{"formula": "ZrGeO₄", "sg": "I4₁/a, No. 88", "case": "F_{O} defect, in the growth regime where the defect forms most readily", "xc": "r2SCAN with HSE06 band edges", "energy of formation for net charge +1 with the electron chemical potential at the VBM [eV]": -2.64, "energy of formation for net charge 0 with the electron chemical potential at the VBM [eV]": 2.22, "energy of formation for net charge -1 with the electron chemical potential at the VBM [eV]": 6.69}